DFT results

## free-standing (101) slab of tetragonal (P42/nmc) ZrO2 with 6 cation layers, indexed on a 3.6 × 3.6 × 5.2 Å cell, bare, doped with 1 Ge for Zr per 45 Å² cell, dopants in the middle layers
one-shot HSE06 on r²SCAN+rVV10 orbitals and geometries results
remark: not checked against measurements
Ge solution energy with rutile GeO2 as reactant and monoclinic ZrO2 as product: 0.226 eV per Ge